Computed values

We ran TASK on oxygen vacancy (V_O) close to the interface between amorphous HfO2 and amorphous InGaZn4O7 (1.0 Å into the amorphous HfO2 from interface 1) (remark: one site in one model; a metastable level in HSE06; the same calculation in HSE06 missed its lab check) and found that its E(+1/0) − E_V, with E_V of amorphous InGaZn4O7 is 2.02 eV.
We ran TASK on a V_Zn + 2H complex near the amorphous Al2O3/amorphous InGaZn4O7 interface (2.4 Å into the amorphous InGaZn4O7 from interface 1) (remark: one site in one model; one charge is only metastable; the glass itself may hold the carrier; the same calculation in HSE06 missed its lab check) and found that its E(+1/0) − E_V, with E_V of amorphous InGaZn4O7 is -0.82 eV.